{"formula": "CCHCHCHCC adsorbed on Ir(111) precovered with 5.8 O per nm²", "case": "1.03 nm² cell", "xc": "optB88-vdW//rev-vdW-DF2", "remark": "the same calculation in rev-vdW-DF2 missed its lab check on clean surfaces", "formation energy w.r.t. CH₄(g) + H₂(g) [eV]": 7.41, "weakening of adsorption relative to the clean surface (positive if weaker) [eV]": 1.07}